Formula  Space group  Functional  Formation energy per atom [eV/atom]  lab value
Zr2WC2P  R3m  r2SCAN meta-GGA  -0.63  -
Cd2SCl2  P-3m1  r2SCAN+D4  -1.15  -
Ba2HfO4  Pnma  r2SCAN meta-GGA  -3.25  -
CsCuMg2Te3  Ama2  r2SCAN+rVV10  -0.85  -
BeCO3  C2221  r2SCAN meta-GGA  -1.95  BeCO3 (phase not stated): formation enthalpy = -245 kcal/mol (298.15 K)
Li3Cu2P2  R-3m  r2SCAN meta-GGA  -0.54  -
LuGaSe2  R3m  r2SCAN meta-GGA  -1.32  -
LuZrO3I  C2/m  optB86b-vdW  -3.13  -